Calculated properties

Q: What does PET-OMat-S (machine-learned potential) give for the magnesium zinc telluride MgZn₅Te₆ in P3m1 (+1.6% biaxial strain in the (10-10) plane, other dimensions held)?
A: The energy relative to the unstrained cell is 4.385 meV/atom and the mean in-plane stress, positive in tension is 1.421 GPa.

Q: What does HSE06+D3(BJ) give for the niobium sulfide NbS₂ in C2/m?
A: The density of states within about 0.4 eV of the Fermi level is 0.400 states/eV per atom.

Q: What does DFT-r2SCAN give for the W-Ru-Pt-Ni compound WRuPtNi in I4̄m2?
A: The resistivity from phonons at 300 K (in the basal plane) is 21.99 μΩ cm, the resistivity from phonons at 300 K (along c) is 15.69 μΩ cm, the electron-phonon coupling constant λ is 0.328 and the electrons' mean free path at 300 K is 5.877 nm.

Q: What does DFT-PBEsol give for the barium tin fluoride BaSnF₆ in R3̄m?
A: The lowest optical phonon at the zone centre (negative if imaginary) is -42.32 cm⁻¹, the mean electronic relative permittivity is 2.433, the long-wavelength refractive index (mean over directions) is 1.560 and the birefringence (extraordinary less ordinary index) is 0.035.

Q: What does DFT-HSE06 give for K2NiF4-type Ba₂SnO₄ (+1.5% shear strain between [001] and [100])?
A: The calculated band gap is 4.45 eV.

Q: What does DFT-r2SCAN give for TiMoPtNi in Pmmm?
A: The volume is 14.0 Å³/atom.

Task: estimate the DFT-r2SCAN result for the Ta-Mo compound Ta₇Mo in Cmmm (-1.6% biaxial strain in the (010) plane) (remark: without LO-TO splitting).
Answer: top optical phonon 207 cm-1

Task: estimate the DFT-r2SCAN result for BaSrPBr in R3m (remark: without LO-TO splitting).
Answer: top optical phonon 241 cm-1